According to PET-OMat-S (machine-learned potential), Pb2 Si1 Sn3 in No. 8 has a wavenumber of the lowest-lying optical phonon at the Brillouin zone centre (negative if imaginary) of 20.38 cm⁻¹. At the PET-OMat-S (machine-learned potential) level, Cd1 Hg1 S1 Se1 in No. 25 shows a wavenumber of the lowest-lying optical phonon at the Brillouin zone centre (negative if imaginary) of 29.38 cm⁻¹. According to DFT (LDA), As1 Ge1 P1 Pb1 in No. 160 has a wavenumber of the lowest-lying optical phonon at the Brillouin zone centre (negative if imaginary) of 45.39 cm⁻¹. According to PET-MAD-S 1.6 (machine-learned potential), Sc2TaSbN4 in P-6m2 has a wavenumber of the lowest-lying optical phonon at the Brillouin zone centre (negative if imaginary) of -110.1 cm⁻¹. According to DFT (LDA), a freestanding sheet of Br1 Ge2 P1 has a wavenumber of the lowest-lying optical phonon at the Brillouin zone centre (negative if imaginary) of 39.46 cm⁻¹. At the DFT-PBEsol level, rhombohedral germanium selenide shows a wavenumber of the lowest-lying optical phonon at the Brillouin zone centre (negative if imaginary) of 76.36 cm⁻¹. According to SevenNet-l3i5 (machine-learned potential), La2CuSnO6 in R-3 has a wavenumber of the lowest-lying optical phonon at the Brillouin zone centre (negative if imaginary) of -42.62 cm⁻¹. According to DFT (LDA), a sheet of ZrS2 (+0.75% uniaxial strain along a shortest lattice vector) has a wavenumber of the lowest-lying optical phonon at the Brillouin zone centre (negative if imaginary) of 160.3 cm⁻¹. When unstrained BeO (wurtzite, P63mc) is measured, the electronic permittivity is 3. According to DFT-r2SCAN, beryllium oxide in No. 136 (biaxially strained by +2% in the (001) plane, cell otherwise fixed) has a wavenumber of the lowest-lying optical phonon at the Brillouin zone centre (negative if imaginary) of 200.0 cm⁻¹ and a mean high-frequency relative permittivity of 2.883. According to PBE+D3(BJ), HfSnSSe3 in P3m1 has a wavenumber of the lowest-lying optical phonon at the Brillouin zone centre (negative if imaginary) of 25.01 cm⁻¹. At the DFT-PBEsol level, HgBe3S4 in Pm (at 4.5 GPa) shows a wavenumber of the lowest-lying optical phonon at the Brillouin zone centre (negative if imaginary) of 37.40 cm⁻¹, a mean high-frequency relative permittivity of 6.594 and a n_avg (long-wavelength limit, mean over directions) of 2.568. At the PW91 level, L12 Fe3Ge shows a wavenumber of the lowest-lying optical phonon at the Brillouin zone centre (negative if imaginary) of 164.7 cm⁻¹. According to PET-OMAD-S (machine-learned potential), MoSi2-type OsAl2 (-0.8% isotropic strain within the (001) plane) has a wavenumber of the lowest-lying optical phonon at the Brillouin zone centre (negative if imaginary) of 243.9 cm⁻¹. According to DFT (LDA), wurtzite SiGe (under uniaxial strain of +1% in the [1-100] direction) has a wavenumber of the lowest-lying optical phonon at the Brillouin zone centre (negative if imaginary) of 70.85 cm⁻¹. According to DFT-PBEsol, NaSbTe2 in R-3m (+3.6% uniaxial strain along [0001], other dimensions held) has a wavenumber of the lowest-lying optical phonon at the Brillouin zone centre (negative if imaginary) of 80.05 cm⁻¹. According to MACE-MPA-0 (machine-learned potential), C1 Hf2 N2 Zr1 in No. 139 has a wavenumber of the lowest-lying optical phonon at the Brillouin zone centre (negative if imaginary) of 106.1 cm⁻¹. According to DFT-PBE, Al2 Co1 in No. 65 has a wavenumber of the lowest-lying optical phonon at the Brillouin zone centre (negative if imaginary) of -101.7 cm⁻¹. According to DFT-r2SCAN, yttrium platinum bismuthide in No. 216 (-4.5% isotropic strain within the (111) plane) has a wavenumber of the lowest-lying optical phonon at the Brillouin zone centre (negative if imaginary) of 108.3 cm⁻¹. According to GFN1-xTB (tight binding), hexagonal-diamond Ge in P63/mmc has a wavenumber of the lowest-lying optical phonon at the Brillouin zone centre (negative if imaginary) of 48.77 cm⁻¹. At the DFT (LDA) level, Ni1 W1 in No. 123 shows a wavenumber of the lowest-lying optical phonon at the Brillouin zone centre (negative if imaginary) of 176.1 cm⁻¹. At the PBE+D3(BJ) level, Mo1 S2 Se2 W1 in No. 156 (+1.5% isotropic strain within the (0001) plane) shows a wavenumber of the lowest-lying optical phonon at the Brillouin zone centre (negative if imaginary) of 29.24 cm⁻¹. According to DFT-PBE, alpha-tantalum hemicarbide (+2% isotropic strain within the (0001) plane) has a wavenumber of the lowest-lying optical phonon at the Brillouin zone centre (negative if imaginary) of 117.4 cm⁻¹. According to PBE+D3(BJ), Mo2 Se3 Te1 in No. 156 (+1.2% isotropic strain within the (0001) plane) has a wavenumber of the lowest-lying optical phonon at the Brillouin zone centre (negative if imaginary) of 30.65 cm⁻¹. According to DFT-PBE, Hf1 Se8 Ti1 Zr2 in No. 115 has a wavenumber of the lowest-lying optical phonon at the Brillouin zone centre (negative if imaginary) of -129.4 cm⁻¹. According to DFT-PBEsol, F7 K3 Ti1 in No. 127 has a wavenumber of the lowest-lying optical phonon at the Brillouin zone centre (negative if imaginary) of -42.80 cm⁻¹. Experimentally, unstrained TiO2 (rutile, P42/mnm) has an electronic permittivity of 7.37 (weighted mean over directions) and a refractive index of 2.903 (at 589 nm, higher of two principal indices). At the DFT-r2SCAN level, rutile TiO2 in P42/mnm (-0.5% biaxial strain in the (001) plane) shows a wavenumber of the lowest-lying optical phonon at the Brillouin zone centre (negative if imaginary) of 82.04 cm⁻¹, a mean high-frequency relative permittivity of 7.017 and a n_avg (long-wavelength limit, mean over directions) of 2.649. According to DFT-r2SCAN, YAl2N3 in Immm (on the lattice of YSc2N3) has a wavenumber of the lowest-lying optical phonon at the Brillouin zone centre (negative if imaginary) of -335.7 cm⁻¹. At the DFT (LDA) level, Hg1 S2 Zn1 in No. 160 (+3% isotropic strain within the (0001) plane) shows a wavenumber of the lowest-lying optical phonon at the Brillouin zone centre (negative if imaginary) of 39.90 cm⁻¹. According to DFT-r2SCAN, C1 V2 in No. 164 (+0.75% isotropic strain within the (0001) plane) has a wavenumber of the lowest-lying optical phonon at the Brillouin zone centre (negative if imaginary) of 213.0 cm⁻¹. According to MACE-MPA-0 (machine-learned potential), Ge1 Pd3 Pt3 Si2 in No. 174 has a wavenumber of the lowest-lying optical phonon at the Brillouin zone centre (negative if imaginary) of 52.49 cm⁻¹. At the SevenNet-0 (machine-learned potential) level, Cd2GeSiO6 in R3 shows a wavenumber of the lowest-lying optical phonon at the Brillouin zone centre (negative if imaginary) of 102.4 cm⁻¹. According to DFT-PBEsol, CuPt-ordered Ga2PAs in No. 160 has a wavenumber of the lowest-lying optical phonon at the Brillouin zone centre (negative if imaginary) of 67.28 cm⁻¹.